GGA-PBEsol gives volume diffusion of As in fcc Rh (remark: the same calculation in r2SCAN missed its lab check) a substitutional As energy relative to the most stable As site there of 0.00 eV and an energy of the As_Rh–v_Rh pair above the most favourable As configuration there of 1.65 eV.